Computed values

When a (100)-oriented film of Ga2InP2As (ca. 8 Å thick, in the ordered crystal's own setting, outermost As sites occupied by N) is calculated with LDA, the calculated minimum direct band gap is 0.934 eV. We ran r2SCAN+D3(BJ)-ATM+SOC on an As dopant on a Se site in ReMoS3Se [P3m1] (substitution level 1/4) (remark: doubtful: the cells may differ in a second way, such as a distortion that only some of them made, so their differences needn't come from the stated change) and found that its density of states within about 0.4 eV of the Fermi energy is 0.257 states/eV per atom. We ran GGA-PBE on a neutral Ba-site vacancy in cubic barium tin oxide (40-atom supercell) and found that its mean radial displacement of the defect's first coordination shell (positive outward) is 0.120 Å and its maximum host-atom displacement is 0.120 Å. When ordered Ga0.8Al0.2P [Imm2] is calculated with PBE+D4 (remark: doubtful), the effective mass of electrons is 0.32 m_e. We ran GGA-PBE on a SnAgNa2(10-10) slab [P6_3/mmc] (film thickness 4.2 Å) and found that its mean nearest-neighbour (NN) spacing is 2.930 Å, its z_max − z_min of the slab's atomic positions is 3.223 Å and its minimum nearest-neighbour distance is 2.718 Å. When Ga4Se2STe3 [Cm] is calculated with PBE+D3 (remark: doubtful: it includes the strain energy of another functional's geometry), the E_f is -0.36 eV/atom. When HfNbAlC [P-3m1] is calculated with PET-OMAD-S (machine-learned potential) (remark: without LO-TO splitting), the ω_max(Γ) is 625 cm^-1. We ran GGA-PBEsol on a sheet of HfSe2 and found that its lattice parameter a is 3.712 Å, its mean nearest-neighbour (NN) spacing is 2.658 Å, its thickness between the outermost atoms is 3.146 Å and its mean Se–neighbor distance (3 nearest neighbors) is 2.658 Å.